Simulation summary

According to DFT-HSE06, AgGa₃As₂Te₂ (space group P-4m2) has a formation energy per atom of -0.40 eV per atom.
At the DFT-PBEsol level, LaPd₂Sb (space group R-3m) shows a C13 of 68.98 GPa, a C33 of 96.52 GPa, a C44 of 24.73 GPa, an unscreened plasma energy averaged over polarisation directions of 4.582 eV, an ω_p (basal plane) of 4.995 eV and a c-axis unscreened plasma energy of 3.615 eV.
At the DFT-HSE06 level, CsLi5Bi2 (space group P3m1) shows a calculated smallest valence-to-conduction band gap at the same k-point of 0.311 eV.
According to DFT-r2SCAN, tetragonal PbTiO3 (space group P4mm) (+4.5% biaxial strain in the (110) plane, other dimensions held) has a calculated VBM–CBM gap of 2.18 eV.
According to DFT-HSE06, TaNi₂Sn (space group Fm-3m) has a C44 of 101.9 GPa, a ν_H of 0.355, a v_L (polycrystal) of 4.875 km/s, a polycrystalline shear wave velocity of 2.311 km/s and a Debye temperature from elastic constants of 318.3 K.
At the DFT-r2SCAN level, Mo₂WRu₃Ni₆ (space group C2/m) (-2.4% equibiaxial strain in (001)) shows a density of states within about 0.4 eV of the Fermi energy of 0.808 states/eV per atom, an elastic strain energy of 26.89 meV atom⁻¹ and a ⟨σ_∥⟩ (tension positive) of -15.11 GPa.
According to rev-vdW-DF2, Ca₂AuAg (space group P4/mmm) has a V/N of 24.1 Å³/atom.
According to MS-PBEl, FeAlGe (space group P4/nmm) (under +4.5% shear between [110] and [001]) has a density of states within about 0.2 eV of the Fermi energy of 0.525 states/eV per atom, an elastic strain energy of 3.247 meV atom⁻¹ and a τ of 2.398 GPa.